{"compound": "indium gallium oxide (amorphous, 1 In per 5 Ga)", "system": "O atom (bonded to 2 Ga; to 3 Ga without the defect; 1.63 Å from the defect) at an O vacancy (charge +2; the missing O was bonded to 3 Ga; nearest metals Ga at 1.8 Å, Ga at 2.0 Å, Ga at 2.3 Å, Ga at 2.5 Å and Ga at 3.2 Å)", "method": "r2SCAN meta-GGA", "remark": "such values missed their lab check; a learned potential made the glass; includes a lasting rearrangement of the glass", "C_Q(¹⁷O) [MHz]": -5.21, "quadrupole asymmetry parameter η": 0.38}
{"compound": "a-InGaZnO (In:Ga:Zn = 2:3:1)", "system": "O atom (bonded to 2 In and 1 Ga; 2.01 Å from the defect) at interstitial H (charge +1; as a hydroxyl; nearest metals Ga at 2.3 Å, Ga at 2.6 Å, In at 2.6 Å, In at 3.0 Å and Ga at 3.0 Å)", "method": "r2SCAN meta-GGA", "remark": "such values missed their lab check; a learned potential made the glass", "C_Q(¹⁷O) [MHz]": 5.29, "quadrupole asymmetry parameter η": 0.29}
{"compound": "amorphous In-Ga-Zn oxide (In:Ga:Zn = 3:2:1)", "system": "O atom (bonded to 3 In and 1 Zn; 3.49 Å from the defect) at an O vacancy holding two H (charge 0; as two H on metals; the missing O was bonded to 3 In and 1 Ga; nearest metals In at 2.1 Å, Ga at 2.2 Å, In at 2.4 Å, In at 2.4 Å and Ga at 3.7 Å)", "method": "HSE06 on r2SCAN geometries", "remark": "such values missed their lab check; a learned potential made the glass", "C_Q(¹⁷O) [MHz]": 3.85}